Simulation summary

With r2SCAN+rVV10//rev-vdW-DF2, we obtain for N2H4* → NH2NH* + H* on Mo(110) already carrying 2.7 × 10¹⁴ CH2CHCH2/cm² (1.12 nm² cell) (remark: not checked against measurements) a reaction energy with each species adsorbed separately of -1.61 eV. With RPBE//rev-vdW-DF2, we obtain for the reaction CHCH2CH2C* → CCH2CH2C* + H* on Ru(0001) (remark: not checked against measurements) a reaction energy with each species adsorbed separately of -0.43 eV.